Calculated properties

At the r²SCAN+D3(BJ) level, Bi4Sb2Se4S2Te3 [P-1, #2] shows a directionally averaged hole effective mass (harmonic mean) of 0.547 m_0 and a mixing energy relative to Bi6Se4S2Te3 and Sb6Se4S2Te3 in the P-1 structure of -2.877 meV/atom.
According to r²SCAN+rVV10, the NiAgCu2(100) surface [I4/mmm, #139] (5.6 Å thick film) has a vacuum work function of 4.7 eV.
According to r²SCAN+rVV10, N_O (site 2 of 7) in BaCoP2O7 [P-1, #2] (3.57% N-doped) has a theoretical largest energy gap near the Fermi level of 0.721 eV and a theoretical ε(lowest unoccupied) − ε(highest occupied) of 0.721 eV.
According to rVV10, a sheet of In2GaTeSe2 [Cm] (1 layer) (remark: doubtful) has a conduction band minimum below the vacuum level of 4.5 eV.
According to GAM, Sb_i^0 in CaScSb [P4/nmm, #129] (24-atom supercell) has a N(E) within ~0.4 eV of EF of 0.887 states/eV per atom.
At the HISS level, the (100) surface of TaRhNiZn [I-4m2] (7.7 Å film) (remark: doubtful: it includes the strain energy of another functional's geometry) shows an E_surf of 2.5 J m-2.
According to vdW-DF3-opt2, Cu2ZnHfS4 [P-42m, #111] has a V/N of 20 Å³ per atom.
At the DFT (r2SCAN) level, NaLiPo [P4/nmm, #129] shows an a of 4.641 angstrom and a c lattice constant of 7.543 angstrom.
According to hybrid DFT (HSE06), Te substituting for Br (site 1 of 2) in Cs4HBr3 [Cmmm] (5.56% Te) has a theoretical largest energy gap near the Fermi level of 2.892 eV, a theoretical ε(lowest unoccupied) − ε(highest occupied) of 1.063 eV, a total magnetic moment per cell of 1 μ_B and a maximum atom-resolved spin moment of 0.827 μ_B.
At the hybrid DFT (HSE06) level, CdO [I4/mcm, #140] shows an a of 7.628 angstrom, a c lattice constant of 4.719 angstrom, a calculated density of 6.213 g/cm³, a mean nearest-neighbor separation of 2.186 angstrom and a closest atom–atom distance of 2.186 angstrom. Measurements on CdO (Fm-3m) find a density of 8.15 g/cm³ (293 K, crystalline).
According to DFT (PBEsol), V_Ba^0 (14-fold site) in Ba4CaAl5Sn [P-6m2, #187] (33-atom supercell) has a N(E) within ~0.4 eV of EF of 0.481 states/eV per atom.
At the hybrid DFT (HSE06) level, P_O in AuOCl [R-3, #148] (sublattice concentration 1/12) shows a theoretical largest energy gap near the Fermi level of 1.378 eV, a theoretical ε(lowest unoccupied) − ε(highest occupied) of 1.378 eV, a total magnetic moment per cell of 1 μ_B and a maximum atom-resolved spin moment of 0.333 μ_B.
According to DFT (LDA), the CaPb2Te3(010) surface [Immm, #71] (12.8 Å thick film) (remark: doubtful: it includes the strain energy of another functional's geometry) has an E_surf of 0.3 J m-2.
According to hybrid DFT (HSE06), Zr2N2O [I4/mmm, #139] has a theoretical minimum vertical band gap of 3.063 eV.
According to DFT (r2SCAN), the VPdAu(100) surface [I4mm, #107] (11.0 Å thick film) has an E_surf of 1.7 J m-2.
At the DFT (r2SCAN) level, AgHg2BSe4 [I-4, #82] shows a V/N of 24 Å³ per atom.